Task: estimate the r2SCAN+rVV10 result for CsRb2TlCl6 in R-3.
Answer: magnitude of the Rb quadrupole coupling constant 7.73 MHz, highest nuclear quadrupole resonance frequency of rubidium 3.86 MHz, thallium electric field gradient (Vzz) 0.194 ×10²¹ V/m², asymmetry parameter of the electric field gradient at Tl 0.00, chlorine electric field gradient (Vzz) 12.9 ×10²¹ V/m² and asymmetry parameter of the electric field gradient at Cl 0.08